interstitial O near the interface of orthorhombic Hf0.5Zr0.5O2(100) on amorphous SiO2, 0.1 Å into the orthorhombic Hf0.5Zr0.5O2 from interface 1, bonded to 2 Hf + 1 Zr at charge +1, bonded to 1 Hf + 1 Si + 1 Zr at charge -2 / HISS (remark: one site in one model; the defect moves or rebonds away from this site; the same calculation in HSE06 missed its lab check) / Et − EV (+1/0, o-Hf0.5Zr0.5O2): 2.35 eV / Et − EV (0/-2, o-Hf0.5Zr0.5O2): 2.74 eV
interface-adjacent O vacancy for o-Hf0.5Zr0.5O2(100) on a-Al2O3, 1.0 Å into the amorphous Al2O3 from interface 2, at a site bonded to 2 Al + 1 Zr / HSE06 (remark: one site in one model; this method missed its lab check) / Et − EV (+1/0, o-Hf0.5Zr0.5O2): 3.77 eV / ε(+1/0) below the CBM of orthorhombic Hf0.5Zr0.5O2: 1.80 eV / E(+1/0) − EV, with EV of amorphous Al2O3: 3.33 eV / Ec − E(+1/0), amorphous Al2O3: 2.10 eV